aqueous HF plus H3O⁺ cleavage of the Si-O bond at SiF2-O in the strained SiO2 ring model SiF2O(SiH2O), with 3 extra water molecules treated explicitly, 1 mol L⁻¹ preassembled etchant, via an associative pathway / PBE0-D3(BJ)/SMD//B3LYP-D4 (remark: this method missed its lab check; in ωB97M-V/SMD it lies below a neighboring minimum, so is no barrier from that side) / ΔG‡(TS1) vs. separated reactants (Si–F formation + H transfer, 25 °C) 40.3 kJ/mol / free energy of the second transition state (Si–O bond breaking and hydrogen transfer) with respect to the isolated reactants at 25 °C -39.9 kJ/mol
aqueous oxidation of the Si-P bond of Si(OH)3-PH2 (a cluster model of phosphorus-doped silicon) by H2O2, 3 additional explicit water molecules, 1 M etchant, stepwise oxidation / ωB97M-V/SMD//B3LYP-D4 (remark: this method missed its lab check; in ωB97M-V/SMD it lies below a neighboring minimum, so is no barrier from that side) / ΔG‡(TS1) vs. separated reactants (Si–O formation + H transfer, 25 °C) 72.3 kJ/mol
Si-H bond oxidation by ClO⁻ in water, with the Si(OSiH3)(SiH3)2-H cluster representing silicon's native oxide, 3 additional explicit water molecules, 1 M etchant, stepwise oxidation / PBE0-D3(BJ)/SMD//B3LYP-D4 (remark: this method missed its lab check; no saddle was found, so a constrained structure stands in for it; in ωB97M-V/SMD it lies below a neighboring minimum, so is no barrier from that side) / first transition-state free energy referenced to the reactants at infinite separation (silicon–oxygen bond formation, 25 °C) 28.3 kJ/mol
aqueous oxidation of the Si-As bond of SiF3-AsH2 (a cluster model of arsenic-doped silicon) by HO2⁻, 3 additional explicit water molecules, 1 M etchant, stepwise oxidation / ωB97M-V/C-PCM//B3LYP-D4 (remark: this method missed its lab check; no saddle was found, so a constrained structure stands in for it; in ωB97M-V/SMD it lies below a neighboring minimum, so is no barrier from that side) / first transition-state free energy referenced to the reactants at infinite separation (silicon–oxygen bond formation, 25 °C) 27.7 kJ/mol